Calculated properties

| formula | symmetry | theory | remark | bulk modulus K [GPa] |
|---|---|---|---|---|
| trigonal TlInRuH₆ | P312, no. 149 | DFT-r2SCAN | - | 45 |
| Pt2ZnGa2 | P-3m1 | PET-OMat-S (machine-learned potential) | - | 130 |
| rhombohedral SrCa₃Rh₆Zn₂ | R3m, no. 160 | PET-OMat-S (machine-learned potential) | - | 97 |
| hexagonal BaRh₂Zn₃ | P6/mmm, no. 191 | DFT-HSE06 | - | 84 |
| orthorhombic VWP₂ | Imm2, no. 44 | PET-MAD-S 1.6 (machine-learned potential) | - | 200 |
| monoclinic GeSnSSe | Cm, no. 8 | DFT-r2SCAN | doubtful: it relaxed to a cell whose proportions differ from the given one's by over 8% | 21 |
| tetragonal Y₄Ir₂AgAuC₂ | I4/mmm, no. 139 | PET-OMat-S (machine-learned potential) | - | 115 |
| Na2CaCl4 | C2/m | DFT-PBEsol | - | 20 |
| tetragonal Sr₂RhGaN | P4/mmm, no. 123 | SevenNet-l3i5 (machine-learned potential) | - | 67 |
| rhombohedral HgGaSe₂ | R-3m, no. 166 | PET-OMAD-S (machine-learned potential) | - | 66 |
| tetragonal Y₂PdCd | P4/mmm, no. 123 | DFT-PBEsol | - | 77 |
| cubic K₂HgSe | Fm-3m, no. 225 | DFT-PBEsol | - | 20 |